{"formula": "4H-carborundum", "case": "point defect As_i, in the lowest form on its migration path", "xc": "DFT-HSE06", "remark": "not checked against measurements", "P_min (q = +3, E_F at VBM), lowest principal value of the elastic dipole tensor P_ij (P > 0 for expansion) [eV]": 29.6, "second-largest principal value of the elastic dipole tensor P_ij at q = +3 with the Fermi level at the valence band edge (positive sign for expansion) [eV]": 36.5, "largest principal value of the elastic dipole tensor in charge state +3 with the Fermi level at the VBM (positive for lattice expansion) [eV]": 48.2}